[PET-OMAD-S (machine-learned potential)] Hf4ZrC4N [R3m], neutral Hf-on-Zr antisite, 40-atom cell, from the pure elements: E_f = -0.1 eV
[HSE06] Ga2AlAs3 [C2], (100) surface, 6.0 Å film: electron affinity = 4.7 eV